Crystal; Symmetry; Method; Remark; Energy of mixing from Rh4Pd and Ni4Pd in the Immm structure [meV/atom]
Ni₇RhPd₂; C2; r2SCAN+rVV10; doubtful: it includes the strain energy of another functional's geometry; -7.751